formula & space group & system & method & formation energy [eV/atom] \\
\hline
calcium lutetium gold silicide CaLuAu2Si2 & P-6m2 & no spin & DFT (r2SCAN) & -0.77 \\
Na3YF6 (sodium hexafluoroyttrate) & P21/c & - & DFT (PBE) & -3.27 \\